First-principles data

Ge(110) with a monolayer of H (one on each outermost Ge atom), etch step (*Ge)(*GeH)GeF2 + HF(g) + H2O(g) → (*GeH)GeF3 + *GeH + H2O(g) (HF breaking the Ge-Ge back bond, with H2O as the proton's relay; once the site has reacted with 1 HF), simulation cell of 1.36 nm²; r2SCAN+rVV10; zero-point correction to the co-adsorption energy of both molecules before reaction: 0.17 eV
3/4-ML Cl-covered GaN(0001) (ML = one Cl per top Ga), etch step *GaCl2 + *N + HF(g) + H2O(g) → *GaCl2-F + *N-H + H2O(g), where F is shared with Ga (HF splitting its H-F bond over GaCl2 and N, with H2O as the proton's relay), surface area of 1.05 nm² per cell; r2SCAN+rVV10 (remark: other bonds change too; the polar slab has an unscreened field); zero-point correction to the co-adsorption energy of both molecules before reaction: 0.17 eV
NH₂/NH-terminated β-Si₃N₄(0001) (6.0 and 6.0 nm⁻², respectively), etch step (*N)2(*NH)SiF + HF(g) + H2O(g) → (*N)(*NH)SiF2 + *NH + H2O(g) (HF breaking the Si-N back bond (to *N), with H2O as the proton's relay), surface area of 1.50 nm² per cell; r2SCAN+rVV10; zero-point correction to the co-adsorption energy of both molecules before reaction: 0.16 eV; zero-point correction to the reaction energy (from the separated reactants to the separated products): 0.12 eV
amorphous SiO2 with 1.4 free OH per nm², etch step (*O)SiF3 + HF(g) + NH3(g) → *OH + NH3(g) + SiF4(g) (HF breaking the last Si-O back bond, with NH3 as the proton's relay; once the site has reacted with 2 HF), at the Si that starts bonded to F at 1.56, F at 1.57, F at 1.58 and O at 1.59 Å, whose 1.59 Å bond breaks, 1.45 nm² cell; r2SCAN+rVV10 (remark: one patch of a glass that a learned potential made; one site of one small amorphous model; the surface is metastable, as it has a lower form); zero-point correction to the co-adsorption energy of both molecules before reaction: 0.15 eV; zero-point correction to the reaction energy (from the separated reactants to the separated products): 0.06 eV